Computed values

Tersoff (force field) predicts that Ge₃Si₅ (space group Amm2) (-2% biaxial strain in the (100) plane) has an E_strain of 10.50 meV per atom and an average of the two in-plane principal stresses (tension taken as positive) of -4.131 GPa.
DFT (PBE) gives AlGaIn₂O₆ (space group R3) (+1.5% shear strain between [1-100] and [0001]) an E_strain of 0.545 meV per atom and a shear stress of 1.014 GPa.
r2SCAN meta-GGA gives TiGeO₄ (space group Cmmm) (+2% biaxial strain in the (100) plane) an E_strain of 13.96 meV per atom and an average of the two in-plane principal stresses (tension taken as positive) of 11.27 GPa.
MACE-MPA-0 (machine-learned potential) gives Cu2Sc3GaO8 (space group R-3m) (+1.5% biaxial strain in the (11-20) plane) an E_strain of 3.938 meV per atom and an average of the two in-plane principal stresses (tension taken as positive) of 3.535 GPa.
DFT (PBE) predicts that a 2D sheet of indium monotelluride (+2% biaxial strain in its plane) has an E_strain of 4.691 meV per atom and an avg. in-plane σ2D (tension > 0) of 0.957 N/m.
DFT (PBE) predicts that Sn4Se3S (space group Pm-3m) (+3.6% biaxial strain in the (111) plane) (remark: doubtful) has an E_strain of 15.89 meV per atom.
PET-OMat-S+D3(BJ) (machine-learned potential) predicts that NbLi₂AsO₆ (space group R3) (+3% uniaxial strain along [0001]) has an E_strain of 2.988 meV per atom and a uniaxial stress (+ tensile, − compressive) of 3.198 GPa.
EAM (force field) gives NiPtFe (space group P3m1) (+1% biaxial strain in the (0001) plane) an E_strain of 2.372 meV per atom and an average of the two in-plane principal stresses (tension taken as positive) of 3.083 GPa.
MACE-MPA-0+D3(BJ) (machine-learned potential) predicts that a sheet of Hf2ZrS2Se4 (+2% biaxial strain in its plane) has an E_strain of 7.640 meV per atom and an avg. in-plane σ2D (tension > 0) of 1.469 N/m.
bond-order (force field) gives zinc telluride (space group P6₄22) (+0.75% biaxial strain in the (0001) plane) (remark: doubtful: it relaxed to a cell whose proportions differ from the given one's by over 8%) an E_strain of 0.656 meV per atom and an average of the two in-plane principal stresses (tension taken as positive) of 0.565 GPa.
MACE-MPA-0 (machine-learned potential) gives Mg₂PCl (space group R3m) (+2.4% biaxial strain in the (0001) plane, other dimensions held) an E_strain of 9.125 meV per atom and an average of the two in-plane principal stresses (tension taken as positive) of 2.301 GPa.
MACE-MPA-0 (machine-learned potential) gives Ta2TiSi6 (space group C222) (-3% uniaxial strain along [010]) an E_strain of 15.10 meV per atom and a uniaxial stress (+ tensile, − compressive) of -11.44 GPa.